{"formula": "Gd3CuSnS7", "sg": "P63", "xc": "r2SCAN", "electron mass m* in the basal (ab) plane [m_0]": 2.4, "electron effective mass along the c axis [m_0]": 0.52}
{"formula": "Cu₉Mn₃Pr₂As₇", "sg": "P6̄", "xc": "r2SCAN", "real relative permittivity (n² − k²) at 633 nm": 9.5, "imaginary part of the dielectric function at 633 nm": 24}
{"formula": "Ga₄Au₃NiLa₂", "sg": "P4̄m2", "xc": "r2SCAN", "electronic DOS at the Fermi energy [per eV per atom]": 0.55}
{"formula": "Nb₂Te₄O₁₃", "sg": "P1̄", "xc": "r2SCAN", "DOS effective mass md* of the conduction band [m_0]": 3.8, "300 K effective density of conduction-band states NC [cm⁻³]": 1.9e+20, "energy of the next conduction band above the lowest one [eV]": 0.02, "hole effective mass mp* [m_0]": 12, "valence band DOS mass [m_0]": 7.8, "effective density of states in the valence band at 300 K [cm⁻³]": 5.4e+20}